amorphous GaZnO_x (Ga/Zn = 2/1), O atom (of a hydroxyl; neighbours Ga at 1.86 Å (which has 4 O), Zn at 1.93 Å (4 O); H at 1.001 Å; 1.0 Å from the defect) at interstitial H (charge +1; as a hydroxyl; nearest metals Zn at 2.3 Å, Ga at 2.4 Å, Zn at 2.6 Å, Zn at 2.8 Å and Ga at 3.1 Å) by LAK ΔSCF on r²SCAN geometries (remark: a learned potential made the glass; without the cell's charged background, about 0.2 eV higher per unit of positive charge) → XPS chemical shift ΔEb of the O 1s level relative to its mean in the defect-free film 1.10 eV
m-HfO2, Bi(Hf) defect, charge +1, atom: O with 1 Bi at 2.14 Å and 3 Hf at 2.19 to 2.28 Å, 2.1 Å from the defect by PBEsol ΔSCF on r²SCAN geometries (remark: such values missed their lab check) → O 1s XPS chemical shift vs. the equivalent site in the defect-free crystal 0.38 eV, O 1s core-level binding energy shift relative to the average over O sites in the perfect crystal 0.61 eV
amorphous HfO2 film on amorphous InGaZnO4, O atom (bonded to 2 Zn at 1.85 to 1.87 Å and 1 In at 2.01 Å; 3.8 Å from the defect's centre; at the interface) at an O vacancy with added F (charge +1; 0.8 Å into the amorphous InGaZnO4 from the interface) in a stack by HSE06 ΔSCF (remark: atoms' shifts narrowly missed their lab check; one small model of the interface; includes a wider rearrangement of the stack; atoms move off their sites) → O 1s core-level shift with respect to the mean binding energy in the interior of a-InGaZnO4 without the defect -0.44 eV
bare (0001) surface of α-Al2O3, O atom (bonded to C, and to Al of the surface; accepting an H bond from O) of intact adsorbed hexafluoroacetylacetone (enol), coverage 0.73 per nm² by PBEsol ΔSCF on r²SCAN+rVV10 geometries (remark: not checked against measurements; at best metastable, as a reacted form is lower; a bond of the surface opens) → core-level O 1s binding-energy shift (relative to O bonded to C in gaseous Hhfac) -1.48 eV
amorphous InGaO_x (In/Ga = 1/5), O atom (of a hydroxyl; neighbours Ga at 1.96 Å (which has 5 O), In at 2.15 Å (6 O); H at 0.995 Å; 1.0 Å from the defect) at interstitial H (charge +1; as a hydroxyl; nearest metals Ga at 2.4 Å, Ga at 2.5 Å, In at 2.5 Å, Ga at 2.8 Å and Ga at 2.9 Å) by HSE06 ΔSCF on r²SCAN geometries (remark: a learned potential made the glass; without the cell's charged background, about 0.2 eV higher per unit of positive charge) → XPS chemical shift ΔEb of the O 1s level relative to its mean in the defect-free film 1.40 eV
β-Si3N4(0001) with 6.0 F and 6.0 NH per nm², O atom (in C4H12HfO4; bonded to C and Hf; one of 2 alike) of reacted Hf(OMe)4 (turned into C4H12FHfO4 (with F from the slab, on Si)), coverage 0.67 per nm² by HSE06 ΔSCF on r²SCAN+rVV10 geometries (remark: not checked against measurements; other products may be lower) → O 1s core-level shift with respect to O bound to C and Hf in gaseous hafnium tetramethoxide -0.71 eV
amorphous In-Ga-Zn oxide (In:Ga:Zn = 3:1:2), O atom (neighbours Zn at 1.90 Å (which has 4 O), In at 2.05 Å (5 O), In at 2.08 Å (6 O)), defect-free, quenched sample 7 by HSE06 ΔSCF on r²SCAN geometries (remark: not checked against measurements; a learned potential made the glass) → XPS chemical shift ΔEb of the O 1s level relative to its mean in the defect-free film -0.23 eV
clean m-ZrO2(-111), O atom (bonded to H and C, and to Zr of the surface; donating an H bond to O) of intact adsorbed hexafluoroacetylacetone (enol), coverage 0.75 per nm² by r²SCAN ΔSCF on r²SCAN+rVV10 geometries (remark: not checked against measurements; at best metastable, as a reacted form is lower) → core-level O 1s binding-energy shift (relative to O bonded to H and C in gaseous Hhfac) -2.06 eV, initial-state part of the O 1s shift (relative to O bonded to H and C in gaseous Hhfac) -0.73 eV, final-state (screening) part of the O 1s shift (relative to O bonded to H and C in gaseous Hhfac) -1.33 eV